LaCu (space group Pm3̄m, No. 221) was studied in r2SCAN, where its formation energy equals -0.11 eV/atom. Within r2SCAN, HfAuIn₂ (space group P4/mmm, No. 123) is found to have a formation energy of -0.31 eV/atom. Within r2SCAN, Zr₆Ru₇Al₁₆ (space group Fm3̄m, No. 225) is found to have a formation energy of -0.70 eV/atom. Within r2SCAN, HoBi(AsO₄)₂ (space group I4̄m2, No. 119) is found to have a formation energy of -2.02 eV/atom. Mn7V5O16 (space group P21/c) was studied in r2SCAN+U, where its formation energy equals -2.27 eV/atom. Within r2SCAN, WFe₂Pt₉ (space group P4/mmm, No. 123) is found to have a formation energy of -0.27 eV/atom. La₂CoZnTe (space group P4/mmm, No. 123) was studied in r2SCAN+rVV10, where its formation energy equals -0.75 eV/atom. Within r2SCAN, CuMg30ZnO32 (space group P4/mmm) is found to have a formation energy of -2.85 eV/atom. UAl (space group Pmma, No. 51) was studied in r2SCAN, where its formation energy equals -0.20 eV/atom. (CH6N3)(BF4) (space group R3m) was studied in r2SCAN+rVV10, where its formation energy equals -1.35 eV/atom. HfTaFe4 (space group F-43m) was studied in r2SCAN, where its formation energy equals -0.16 eV/atom. Within r2SCAN, Fe₂Rh₆Pd (space group C2/m, No. 12) is found to have a formation energy of -0.05 eV/atom. Co₂Sn₃ (space group R3̄c, No. 167) was studied in r2SCAN, where its formation energy equals 0.15 eV/atom. Within r2SCAN, Ta₂V₄Ge₃C₃ (space group C2/c, No. 15) is found to have a formation energy of -0.53 eV/atom. Ir₈Pd (space group I4/mmm, No. 139) was studied in r2SCAN, where its formation energy equals 0.05 eV/atom. Within r2SCAN, La₃Pt₄Ga₂ (space group C2/m, No. 12) is found to have a formation energy of -1.10 eV/atom. KTi₅Se₈ (space group C2/m, No. 12) was studied in r2SCAN, where its formation energy equals -1.41 eV/atom. Within r2SCAN+rVV10, plutonium antimonide (space group Fm3̄m, No. 225) is found to have a formation energy of -0.96 eV/atom. As measured, it has a formation enthalpy of -150 kJ/mol (298 K). Within r2SCAN, Sr2In7Si (space group P-4m2) is found to have a formation energy of -0.31 eV/atom. trizinc diarsenide (space group P4₂/nmc, No. 137) was studied in r2SCAN, where its formation energy equals -0.22 eV/atom. Experimentally, Zn3As2 (P42/nmc) has a formation enthalpy of -136 kJ/mol. YAu6Zn6 (space group P6/mmm) was studied in r2SCAN, where its formation energy equals -0.41 eV/atom. Within r2SCAN, TbIrIn (space group P6̄2m, No. 189) is found to have a formation energy of -0.82 eV/atom. Within r2SCAN, ScHf₃Zn₈ (space group P3m1, No. 156) is found to have a formation energy of -0.29 eV/atom. Within r2SCAN+rVV10, Li₂S₂O₆·2H₂O (space group Pnma, No. 62) is found to have a formation energy of -1.52 eV/atom.